r2SCAN predicts that a (001)-oriented surface of tetragonal strontium chromate(VI) (SrCrO<sub>4</sub>) in I4<sub>1</sub>/a (thickness t = 12.3 Å) has a surface energy of 0.47 J m⁻².
HSE06 gives tetragonal RuPt<sub>8</sub> (110) in I4/mmm (thickness t = 17.6 Å) (remark: doubtful: it includes the strain energy of another functional's geometry) a surface energy of 1.88 J m⁻².
r2SCAN+D3(BJ) predicts that tetragonal RbScO<sub>2</sub> (110) in I-42d (thickness t = 6.3 Å) has a surface energy of 1.18 J m⁻².
vdW-DF2 gives hexagonal Rb<sub>2</sub>NaP (10-10) in P6<sub>3</sub>/mmc (thickness t = 18.2 Å) (remark: doubtful: it includes the strain energy of another functional's geometry) a surface energy of 0.37 J m⁻².
MS-PBEl predicts that monoclinic TiNbSi<sub>4</sub> (001) in C2/m (thickness t = 14.3 Å) (remark: doubtful: it includes the strain energy of another functional's geometry) has a surface energy of 1.57 J m⁻².
PBEsol predicts that monoclinic LuYO<sub>4</sub> (010) in Cm (thickness t = 5.4 Å) has a surface energy of 1.50 J m⁻².
HSE06 predicts that trigonal Fe<sub>5</sub>Ge (11-20) in P-3m1 (thickness t = 4.0 Å) (remark: doubtful: it includes the strain energy of another functional's geometry) has a surface energy of 1.71 J m⁻².
HSE06 predicts that the (11-20) surface of Na2SrO2 in P-3m1 (7.5 Å film) has a surface energy of 0.85 J m⁻².
BLYP predicts that rhombohedral Y<sub>4</sub>AuCu<sub>2</sub>Zn (10-10) in R-3m (thickness t = 5.7 Å) (remark: doubtful: it includes the strain energy of another functional's geometry) has a surface energy of 1.02 J m⁻².
HSEsol gives tetragonal BaAu<sub>2</sub>InSn (100) in I-4m2 (thickness t = 4.6 Å) (remark: doubtful: it includes the strain energy of another functional's geometry) a surface energy of 0.76 J m⁻².
r2SCAN+rVV10 predicts that the (110) surface of TaNi2Ga in Fm-3m (6.3 Å film) has a surface energy of 2.41 J m⁻².
HSE06 predicts that tetragonal Nb<sub>2</sub>Sn (001) in I4/mmm (thickness t = 13.6 Å) (remark: doubtful: it includes the strain energy of another functional's geometry) has a surface energy of 3.43 J m⁻².
r2SCAN gives monoclinic GaAl<sub>2</sub>AsSb<sub>2</sub> (010) in Cm (thickness t = 6.4 Å) a surface energy of 0.70 J m⁻².
PBEsol gives the (110) surface of CaHfNi2 in P4/mmm (6.8 Å film) a surface energy of 1.28 J m⁻².
vdW-DF3-opt2 gives tetragonal MoPd<sub>7</sub> (100) in I4/mmm (thickness t = 9.7 Å) (remark: doubtful: it includes the strain energy of another functional's geometry) a surface energy of 2.12 J m⁻².
LDA predicts that orthorhombic Cu<sub>2</sub>GeS<sub>2</sub>Te (100) in Imm2 (thickness t = 3.9 Å) (remark: doubtful: it includes the strain energy of another functional's geometry) has a surface energy of 0.58 J m⁻².
PET-OMat-S (machine-learned potential) gives the (100) surface of MgGa2Al2 in I4/mmm (4.1 Å film) a surface energy of 0.71 J m⁻².
r2SCAN+SOC predicts that tetragonal Hf<sub>3</sub>P (100) in I-4 (thickness t = 10.6 Å) (remark: doubtful: it includes the strain energy of another functional's geometry) has a surface energy of 2.12 J m⁻².
LDA predicts that orthorhombic IrCuAl<sub>2</sub> (110) in Cmme (thickness t = 8.6 Å) (remark: doubtful: it includes the strain energy of another functional's geometry) has a surface energy of 1.91 J m⁻².
r2SCAN+SOC gives monoclinic Au<sub>5</sub>Zn<sub>2</sub>Al<sub>2</sub> (001) in C2/m (thickness t = 10.4 Å) (remark: doubtful: it includes the strain energy of another functional's geometry) a surface energy of 0.66 J m⁻².
HSE06 gives orthorhombic Zr<sub>2</sub>Ag<sub>4</sub>Zn<sub>3</sub> (001) in Fmmm (thickness t = 20.1 Å) (remark: doubtful: it includes the strain energy of another functional's geometry) a surface energy of 1.21 J m⁻².
PBEsol+U predicts that LiTiSi<sub>2</sub>O<sub>6</sub> clinopyroxene (001) in C2/c (thickness t = 9.9 Å) (remark: doubtful: it includes the strain energy of another functional's geometry) has a surface energy of 1.75 J m⁻².
r2SCAN gives the (100) surface of HfNbAu in P4/nmm (8.5 Å film) a surface energy of 2.18 J m⁻².
HSE06 gives the (001) surface of TiSiO4 in P-421m (17.1 Å film) a surface energy of 2.27 J m⁻².
PET-MAD-S 1.6 (machine-learned potential) predicts that monoclinic Pt<sub>3</sub>Au<sub>2</sub>Cu<sub>4</sub> (100) in C2/m (thickness t = 8.0 Å) has a surface energy of 1.70 J m⁻².
r2SCAN gives monoclinic Fe<sub>3</sub>Si<sub>4</sub> (010) in C2/m (thickness t = 3.6 Å) a surface energy of 1.71 J m⁻².
MACE-MPA-0 (machine-learned potential) predicts that orthorhombic La<sub>2</sub>NiSn<sub>4</sub> (010) in Amm2 (thickness t = 9.0 Å) has a surface energy of 0.88 J m⁻².
r2SCAN gives tetragonal WRh<sub>3</sub> (100) in I4/mmm (thickness t = 3.8 Å) a surface energy of 2.69 J m⁻².
HSE06 predicts that rhombohedral SrNiSi<sub>2</sub> (11-20) in R3m (thickness t = 3.9 Å) (remark: doubtful: it includes the strain energy of another functional's geometry) has a surface energy of 0.97 J m⁻².
PBEsol predicts that trigonal SrAl<sub>2</sub>Ge<sub>2</sub>O<sub>8</sub> (10-11) in P-3 (thickness t = 11.9 Å) has a surface energy of 1.08 J m⁻².
AM05 gives monoclinic TiGeN<sub>2</sub>O (010) in Cc (thickness t = 9.0 Å) (remark: doubtful: it includes the strain energy of another functional's geometry) a surface energy of 1.36 J m⁻².
HSEsol gives the (100) surface of Pt2Cu5Ge in Pbam (5.2 Å film) (remark: doubtful: it includes the strain energy of another functional's geometry) a surface energy of 1.73 J m⁻².